First-principles data

| formula | system | theory | remark | ECN(O) | mean bond length around O [angstrom] |
|---|---|---|---|---|---|
| monoclinic (P21/c) Hf0.5Zr0.5O2 with Ge on 6.25% of the cation sites | clamped to the polar phase's (111) plane at -1% biaxial strain, in its own lowest orientation, one quasi-random Hf15Zr15Ge2O64 cell | r²SCAN+rVV10 | the monoclinic phase is strongly distorted | 3.1 | 2.101 |
| polar orthorhombic (Pca21) Hf0.5Zr0.5O2 with Cr on 6.25% of the cation sites and compensating vacancies on 1.56% of the O sites | stress-free, one quasi-random Hf15Zr15Cr2O63 cell | r²SCAN+rVV10 | - | 3.4 | 2.124 |